When triclinic In9Al3Ru4 in No. 1 (+2.4% biaxial strain in the (001) plane, other dimensions held) is calculated with r2SCAN+D3(BJ)-ATM, the energy relative to the unstrained cell is 16.07 meV/atom and the mean in-plane stress, positive in tension is 4.850 GPa.
When monoclinic TlKRb2I4 in No. 10 (-2.4% uniaxial strain along [100]) is calculated with rev-vdW-DF2, the energy relative to the unstrained cell is 0.778 meV/atom and the uniaxial stress, positive in tension is -0.214 GPa.
We ran PBEsol on orthorhombic ZnCaSrAs2 in No. 36 (+1.6% biaxial strain in the (100) plane) and found that its energy relative to the unstrained cell is 3.313 meV/atom and its mean in-plane stress, positive in tension is 1.344 GPa.
We ran r2SCAN+D3(BJ) on trigonal ZrHfS4 in No. 164 (+2.25% biaxial strain in the (0001) plane, other dimensions held) and found that its energy relative to the unstrained cell is 11.70 meV/atom and its mean in-plane stress, positive in tension is 3.672 GPa.
When tetragonal CuPN2 in No. 122 (+0.75% uniaxial strain along [110]) is calculated with PBEsol, the energy relative to the unstrained cell is 0.421 meV/atom and the uniaxial stress, positive in tension is 2.044 GPa.
We ran PBEsol+D3(BJ) on tetragonal AlGaP2 in No. 115 (+1.5% uniaxial strain along [100]) and found that its energy relative to the unstrained cell is 1.738 meV/atom and its uniaxial stress, positive in tension is 1.877 GPa.
We ran r²SCAN on rhombohedral zinc(II) selenide (ZnSe) in No. 160 (+1% biaxial strain in the (0001) plane) and found that its energy relative to the unstrained cell is 1.881 meV/atom and its mean in-plane stress, positive in tension is 1.305 GPa.
We ran PBEsol+D3(BJ) on Li2TeIBr5 in Cm (+1% uniaxial strain along [100]) and found that its energy relative to the unstrained cell is 0.286 meV/atom and its uniaxial stress, positive in tension is 0.381 GPa.
When rhombohedral Cd5S2Se3 in No. 160 (-0.5% biaxial strain in the (0001) plane) is calculated with PBEsol, the energy relative to the unstrained cell is 0.380 meV/atom and the mean in-plane stress, positive in tension is -0.456 GPa.
When gurimite (barium orthovanadate) (+0.75% uniaxial strain along [1-100]) is calculated with r2SCAN+D3(BJ)-ATM+SOC, the energy relative to the unstrained cell is 0.227 meV/atom and the uniaxial stress, positive in tension is 0.617 GPa.
We ran BEEF-vdW on WMoS4 in P-6m2 (-3% uniaxial strain along [11-20], other dimensions held) and found that its energy relative to the unstrained cell is 12.72 meV/atom and its uniaxial stress, positive in tension is -7.031 GPa.
We ran mBEEF on monoclinic Be2KCsBr6 in No. 8 (+1.5% biaxial strain in the (100) plane) and found that its energy relative to the unstrained cell is 1.264 meV/atom and its mean in-plane stress, positive in tension is 0.467 GPa.
When Mg2Ga3AlO8 in R3m (-0.75% biaxial strain in the (0001) plane) is calculated with PBEsol, the energy relative to the unstrained cell is 1.370 meV/atom and the mean in-plane stress, positive in tension is -2.922 GPa.
We ran LDA on MgCN2 in R-3m (+0.75% biaxial strain in the (0001) plane) and found that its energy relative to the unstrained cell is 0.406 meV/atom and its mean in-plane stress, positive in tension is 1.383 GPa.
We ran BEEF-vdW on NaCl-type gallium(III) nitride (+2% uniaxial strain along [001], other dimensions held) and found that its energy relative to the unstrained cell is 3.276 meV/atom and its uniaxial stress, positive in tension is 5.364 GPa.
We ran PET-OMat-S (machine-learned potential) on Au2In2BiSb in P-4m2 (+3% biaxial strain in the (001) plane) and found that its energy relative to the unstrained cell is 8.760 meV/atom and its mean in-plane stress, positive in tension is 1.708 GPa.
We ran SevenNet-0 (machine-learned potential) on tetragonal Al2MgGeN4 in No. 121 (+1.5% biaxial strain in the (100) plane) and found that its energy relative to the unstrained cell is 3.397 meV/atom and its mean in-plane stress, positive in tension is 3.170 GPa.
When rock-salt SrO in Fm-3m (+1.5% uniaxial strain along [001]) is calculated with rigid-ion Morse (force field), the energy relative to the unstrained cell is 1.821 meV/atom and the uniaxial stress, positive in tension is 2.216 GPa.
We ran rVV10 on monoclinic HgLiBr3 in No. 12 (+0.5% biaxial strain in the (001) plane) and found that its energy relative to the unstrained cell is 0.117 meV/atom and its mean in-plane stress, positive in tension is 0.127 GPa.
We ran SG4 on zinc-blende aluminum arsenide in No. 216 (+1.5% biaxial strain in the (001) plane, other dimensions held) and found that its energy relative to the unstrained cell is 4.980 meV/atom and its mean in-plane stress, positive in tension is 2.321 GPa.
We ran MACE-MPA-0 (machine-learned potential) on monoclinic Pb4STe3 in No. 12 (-0.75% uniaxial strain along [010]) and found that its energy relative to the unstrained cell is 0.259 meV/atom and its uniaxial stress, positive in tension is -0.328 GPa.
We ran PBEsol on monoclinic aluminium niobate in No. 12 (-1% biaxial strain in the (001) plane) and found that its energy relative to the unstrained cell is 2.904 meV/atom and its mean in-plane stress, positive in tension is -4.006 GPa.
When delafossite AgAlO2 in R-3m (-1.6% biaxial strain in the (0001) plane) is calculated with PBEsol, the energy relative to the unstrained cell is 7.197 meV/atom and the mean in-plane stress, positive in tension is -6.386 GPa.
We ran LDA on rhombohedral Ge2Sn3 in No. 160 (+4.5% biaxial strain in the (0001) plane) and found that its energy relative to the unstrained cell is 38.09 meV/atom and its mean in-plane stress, positive in tension is 4.438 GPa.